Formula; Space group; Method; Remark; Reflectance at 589 nm [%]; Refractive index at 589 nm; Extinction coefficient at 589 nm; Refractive index at 193 nm; Extinction coefficient at 193 nm
NbCo3Ge2; P4/mmm; DFT (r2SCAN); doubtful; 50.95; 3.600; 2.864; 2.169; 3.083